crystal, case, functional, remark, binding energy against the free atom (positive if bound) [eV]
single Ir adatom on α-cristobalite SiO2(101) with 4.9 Si-H per nm², not restricted to non-reactive adsorption, r2SCAN+rVV10, "this method missed its lab check; may include a change of the surface itself; it reacts with the surface, and a lower structure may well be missing", 3.55
adsorbed Cu monomer on Ru(0001) with a complete H adlayer occupying the threefold fcc sites, adsorbed without reacting with the surface, r2SCAN+rVV10, this method missed its lab check, 2.81
a single Ru adatom on monolayer 1T-SnS2, unreacted with the surface, r2SCAN+rVV10, this method missed its lab check, 4.80
"a single Ir adatom on bare Si(100), with buckled dimers (p(2×2))", including any reaction with the surface, HSE06+D3(BJ)//r2SCAN+rVV10, "the same calculation in r2SCAN+rVV10 missed its lab check; an atom lies within the surface; it reacts with the surface, and a lower structure may well be missing; the program warned about an electronic state", 6.02
single Sn atom adsorbed on Cu(111), adsorbed without reacting with the surface, r2SCAN+rVV10, this method missed its lab check, 3.61
isolated Ti adatom on graphene, adsorbed without reacting with the surface, r2SCAN+rVV10, this method missed its lab check, 1.47
"a single Ta adatom on hydroxylated α-Al2O3(0001), with 15.3 bridging OH per nm²", unreacted with the surface, PBEsol, the same calculation in r2SCAN+rVV10 missed its lab check; rests on an intact structure that is metastable against reacting with the surface, 1.63
"single W adatom on TiN(111), with a full layer of O in the places of the next N, and H on one O in three", adsorbed without reacting with the surface, r2SCAN+rVV10, this method missed its lab check; rests on an intact structure that is metastable against reacting with the surface; an idealized termination, 2.52
"Al/GaN(10-10) (single adatom, bare surface)", adsorbed without reacting with the surface, HSE06+D3(BJ)//r2SCAN+rVV10, the same calculation in r2SCAN+rVV10 missed its lab check, 3.04
"Ru/GaAs(110) (single adatom, bare surface)", not restricted to non-reactive adsorption, PBEsol, "the same calculation in r2SCAN+rVV10 missed its lab check; it reacts with the surface, and a lower structure may well be missing", 5.52
"Rh/AlN(10-10) (single adatom, bare surface)", adsorbed without reacting with the surface, rev-vdW-DF2, the same calculation in r2SCAN+rVV10 missed its lab check, 3.67
single Co adatom on a WS2 monolayer, adsorbed without reacting with the surface, r2SCAN+rVV10, this method missed its lab check, 2.14